{"compound": "Al₃Pd₅", "space_group": "Pbam, orthorhombic", "system": "Sn at the Al position (8-fold site), 1-in-12 replacement", "method": "r2SCAN+SOC", "remark": "doubtful: it includes the strain energy of another functional's geometry", "energy of substitution [eV]": 1.56}
{"compound": "Ge₅Si", "space_group": "R32, rhombohedral", "system": "Sn at the Si position, 1-in-8 replacement", "method": "LDA", "remark": "doubtful: it includes the strain energy of another functional's geometry", "energy of substitution [eV]": 0.29}
{"compound": "ordered Cd₀.₂₅Hg₀.₂₅Zn₀.₅Se", "space_group": "Pmm2, orthorhombic", "system": "In at the Hg position, 1-in-4 replacement", "method": "PBEsol+D3(BJ)", "remark": "doubtful: it includes the strain energy of another functional's geometry", "energy of substitution [eV]": 0.14}
{"compound": "Al₇Ba₂Ge", "space_group": "P4̄m2, tetragonal", "system": "Sn at the Al position (site 3 of 5), 1-in-28 replacement", "method": "r²SCAN", "energy of substitution [eV]": -0.16}
{"compound": "1T'-TaTe₂", "system": "Se at the Te position (site 3 of 3), 1-in-18 replacement", "method": "rev-vdW-DF2", "remark": "doubtful: it includes the strain energy of another functional's geometry", "energy of substitution [eV]": -0.74}
{"compound": "ordered InTe₀.₂₅S₀.₇₅", "space_group": "Pm, monoclinic", "system": "Sb at the Te position, 1-in-4 replacement", "method": "r²SCAN", "energy of substitution [eV]": 1.61}
{"compound": "AuPtCa₂", "space_group": "P4/mmm, tetragonal", "system": "In at the Au position, 1-in-8 replacement", "method": "HSE06", "energy of substitution [eV]": 0.74}
{"compound": "InPd₇Sb₂As₂", "space_group": "C2/m, monoclinic", "system": "P at the As position, 1-in-8 replacement", "method": "HSE06", "remark": "doubtful: it includes the strain energy of another functional's geometry", "energy of substitution [eV]": -0.15}